{"formula": "La-substituted m-phase Hf0.5Zr0.5O2 (P21/c) with a La cation fraction of 6.25% and a compensating O-vacancy fraction of 1.56%", "case": "εxx = εyy = -3% referred to the polar phase's (111) plane, this phase's own lowest-energy orientation, one SQS realization, Hf15Zr15La2O63", "xc": "PBEsol", "remark": "not checked against measurements", "mean static permittivity (at fixed strain)": 21.0, "static permittivity normal to the film (at fixed strain, with its long axis at about 55° to the film's normal, its twofold axis at about 55° to the film's normal and the normal within its acute angle)": 22.2, "mean optical permittivity": 5.18, "lowest principal static permittivity (at fixed strain)": 16.3, "middle principal static permittivity (at fixed strain)": 21.3, "highest principal static permittivity (at fixed strain)": 25.4}
{"formula": "HfO2 in the tetragonal P42/nmc phase with 12.5% scandium and 12.5% tantalum substitution on the cation sublattice", "case": "stress-free, Hf24Sc4Ta4O64 SQS supercell, one configuration", "xc": "r2SCAN+rVV10", "remark": "this method missed its lab check; the tetragonal cell is distorted, and is tetragonal only on average", "mean static permittivity (at fixed strain)": 37.1, "lowest principal static permittivity (at fixed strain)": 18.3, "middle principal static permittivity (at fixed strain)": 37.5, "highest principal static permittivity (at fixed strain)": 55.6}
{"formula": "Pca2₁ Hf0.5Zr0.5O2 with 9.38% Mg on cation sites, compensated by vacancies on 4.69% of O sites", "case": "stress-free, Zr15Hf14Mg3O61 SQS supercell, one configuration", "xc": "r²SCAN", "mean static permittivity (at fixed strain)": 25.1, "static permittivity along the long axis a (at fixed strain)": 20.3, "static permittivity along b (at fixed strain)": 25.2, "static permittivity along the polar axis c (at fixed strain)": 29.9}
{"formula": "Pca2₁ HfO2 with 9.38% Ba on cation sites, compensated by vacancies on 4.69% of O sites", "case": "stress-free, Hf29Ba3O61 SQS supercell, one configuration", "xc": "r2SCAN+rVV10", "remark": "a more distorted form of the stress-free polar phase is lower", "mean static permittivity (at fixed strain)": 22.2, "static permittivity along the long axis a (at fixed strain)": 20.4, "static permittivity along b (at fixed strain)": 22.9, "static permittivity along the polar axis c (at fixed strain)": 23.3}